Computed values

When cation-codoped polar orthorhombic Hf0.5Zr0.5O2 containing Sr (3.12% of cation sites) and W (3.12% of cation sites) (no applied stress, one quasirandom Hf15Zr15SrWO64 supercell, single-domain homogeneous reversal, Pbcm-mediated, O crossing from one side of the cation planes to the other) is calculated with DFT (r2SCAN) (remark: the same calculation in r2SCAN+rVV10 missed its lab check; real films switch at far lower fields), the E_c,int from the path's maximum slope, forward direction is 16.9 MV/cm and the backward-switching intrinsic E_c, from the steepest gradient of the energy–polarization path is 18.2 MV/cm.